First-principles data

crystal	symmetry	functional	calculated E_gap [eV]
trigonal ZrSiC2	P3m1	HSE06	1.50